Calculated properties

monoclinic C₁₀H₁₀I₄N₂Zn [P2₁/c, #14] was studied in rVV10, where its theoretical Eg^dir equals 1.095 eV.